DFT results

Crystal	Space group	Case	Theory	Result
AgBiSnSe3	C2/m	-	DFT (r2SCAN)	mass per unit volume 7.20 g/cm3; E_compound − E_competing phases 30 meV per atom; cohesive energy (E_coh) 3.01 eV atom⁻¹
FeNiAs2	Pmma	-	DFT (r2SCAN)	rigidity modulus 60 GPa; elastic modulus 152 GPa
Y2ZnGe2	P4/mbm	-	DFT (PBEsol)	V/N 20.5 Å3/atom
NaAu3Te2	P-3m1	-	HSEsol	formation energy -0.25 eV atom⁻¹
Li2PdIn	F-43m	-	DFT (r2SCAN)	K_0 66 GPa
TiNi4P2	P42/mnm	-	DFT (r2SCAN)	max. atomic moment 0.29 Bohr magnetons; magnetization 0.10 T; magnitude of the spin polarisation of the Fermi-level density of states 0.0 %; lowest energy among non-FM spin configurations, referenced to FM 6 meV per magnetic atom
Ti2Ta3Si3	P63/mcm	compare: mixture	LDA against the same mixture	ΔE_LDA vs. competing-phase mixture 33 meV per atom
Cd3(AsO4)2	C2	-	DFT (r2SCAN)	K_0 86 GPa